First-principles data

r²SCAN run on monoclinic TlCs2Sb (P2_1/m, No. 11) finished: E_form = -0.5 eV/atom
r²SCAN run on rhombohedral Ga2AuLa (R-3m, No. 166), neutral antisite La on the Au sublattice, 32-atom cell finished: mean radial displacement of the defect's first coordination shell (positive outward) = 0.288 Å, maximum displacement of a host atom from its unrelaxed position = 0.614 Å
HSE run on rhombohedral Hg3CdSe3Te (R3m, No. 160), neutral antisite Te on the Cd sublattice, 32-atom cell finished: maximum atom-resolved spin moment = 0.000 μ_B
HISS run on tetragonal U2O2Te (I4/mmm, No. 139) (remark: doubtful) finished: calculated band gap = 0.0 eV
r2SCAN+SOC run on tetragonal TaHfGe (P4/nmm, No. 129), (001) surface, 22.2 Å film finished: surface energy γ = 2.2 J/m^2
LDA run on W2Pt6Cu3Ag (I4mm) (remark: doubtful: it includes the strain energy of another functional's geometry) finished: ΔH_mix relative to WPt3Cu2 (P4/mmm) and WPt3Ag2 (P4/mmm) = 15.01 meV/atom
r²SCAN run on SnTiS2Te2 (Imm2) finished: density of electronic states g(E) within roughly 0.4 eV on either side of the Fermi level = 0.270 states/eV per atom
GGA-PBEsol run on orthorhombic Ca2RbCs3H8 (Amm2, No. 38) finished: E_form = -0.4 eV/atom
r²SCAN run on Hf3TaFe4 (P4/mmm), (110) surface, 6.5 Å film finished: net spin moment = 0.5 Bohr magnetons per atom
r2SCAN+rVV10 run on Cr3NAs (I4/mcm), (100) surface, 7.9 Å film (remark: doubtful: the cells may be in different spin or electronic states, so their differences needn't come from the stated change) finished: net spin moment = 0.7 Bohr magnetons per atom
SevenNet-0 (machine-learned potential) run on rhombohedral MoNb3S7Se (R3m, No. 160), neutral Se self-interstitial, 36-atom cell, from the pure elements (remark: doubtful: it includes the strain energy of another functional's geometry) finished: formation enthalpy = 1.7 eV
HSE run on tetragonal AgLaMgCa (P4mm, No. 99), (110) surface, 8.0 Å film finished: calculated band gap = 0.0 eV
r²SCAN run on monoclinic AgCsS3 (C2/c, No. 15) finished: lattice parameter a = 6.141 Å, unit-cell parameter b = 13.37 Å, unit-cell edge length c = 7.600 Å, density = 3.909 g/cm^3, mean nearest-neighbour distance = 2.443 Å, β (conventional cell) = 113.4 °
HSE run on AlB2-type ZrB2 (P6/mmm) finished: calculated band gap = 0.0 eV
HSE run on tetragonal Rh5MoV4 (P4/mmm, No. 123) finished: E_form = -0.4 eV/atom
HSE run on MnFeS3 (P21/m), (010) surface, 6.5 Å film finished: density of electronic states g(E) within roughly 0.2 eV on either side of the Fermi level = 0.102 states/eV per atom, spin polarization near the Fermi level = 100 %, maximum atom-resolved spin moment = 3.307 μ_B
rev-vdW-DF2 run on tetragonal Ni3PtSr2Ge4 (P-4m2, No. 115), neutral Sr self-interstitial, 30-atom cell finished: density of electronic states g(E) within roughly 0.4 eV on either side of the Fermi level = 0.475 states/eV per atom
r²SCAN run on trigonal ZnMgS2 (P3m1, No. 156), (11-20) surface, 3.9 Å film finished: calculated band gap = 3.9 eV
r²SCAN run on orthorhombic VCsSe3 (C222_1, No. 20), neutral vanadium self-interstitial, 40-atom cell (remark: doubtful: the moment doesn't fit the electron count, so bands are partly filled on this k-mesh) finished: calculated E_gap (HOMO-LUMO) = 0.000 eV
r²SCAN run on Ca3Pt2In3 (P-62m), (10-10) surface, 12.7 Å film finished: mean nearest-neighbour distance = 2.813 Å, slab thickness between the outermost nuclei = 11.60 Å, smallest interatomic separation = 2.693 Å
HSE run on Ba2AuInO4 (P4/mmm), neutral In-on-Au antisite, 32-atom cell finished: calculated E_gap (HOMO-LUMO) = 0.763 eV
r2SCAN+D3(BJ) run on hexagonal TaMoS2Se2 (P-6m2, No. 187), neutral Ta self-interstitial, 24-atom cell finished: density of electronic states g(E) within roughly 0.4 eV on either side of the Fermi level = 0.276 states/eV per atom
r2SCAN+D4 run on hexagonal Mg3Ca (P6_3/mmc, No. 194), (0001) surface, 10.6 Å film (remark: doubtful) finished: density of electronic states g(E) within roughly 0.2 eV on either side of the Fermi level = 0.585 states/eV per atom
LC-ωPBE run on cubic RhMnHfGe (F-43m, No. 216) finished: calculated band gap = 4.8 eV
WC run on Au2BrI, Zn at the Au position in a sheet, 12.5% Zn finished: calculated largest eigenvalue gap in the neighborhood of the Fermi level = 0.938 eV, calculated E_gap (HOMO-LUMO) = 0.000 eV
r²SCAN run on tetragonal Ru2Ti3 (P4/mmm, No. 123) finished: lattice parameter a = 3.064 Å, unit-cell edge length c = 15.90 Å, density = 7.688 g/cm^3, mean nearest-neighbour distance = 2.667 Å, smallest interatomic separation = 2.637 Å
r²SCAN run on rhombohedral MgZn14Si13O42 (R3, No. 146) finished: maximum atom-resolved spin moment = 0.138 μ_B
r²SCAN run on orthorhombic ZnCu2GeS2Te2 (Fmm2, No. 42), Ga at the Ge position, 1 in 4 finished: lattice parameter a = 7.789 Å, unit-cell parameter b = 8.105 Å, unit-cell edge length c = 11.44 Å, average distance from the dopant site to its 4 nearest neighbors = 2.458 Å, atomic volume change ΔΩ/Ω0 = -0.327 %
optB88-vdW run on tetragonal SnAgY2 (P4/mmm, No. 123) finished: C33 = 79.44 GPa, C44 = 34.29 GPa, Hill-averaged Poisson ratio = 0.334
r²SCAN run on orthorhombic AlNa3As2 (Ibam, No. 72), neutral As vacancy, 48-atom cell finished: net magnetic moment of the simulation cell (spin only) = 1 μ_B, maximum atom-resolved spin moment = 0.059 μ_B
optB86b-vdW run on orthorhombic Ge3Si2C3 (Fmm2, No. 42), neutral antisite Ge on the Si sublattice, 64-atom cell finished: calculated largest eigenvalue gap in the neighborhood of the Fermi level = 0.254 eV, calculated E_gap (HOMO-LUMO) = 0.254 eV
SCAN run on tetragonal Hf5BN4 (I4/m, No. 87) finished: calculated band gap = 0.0 eV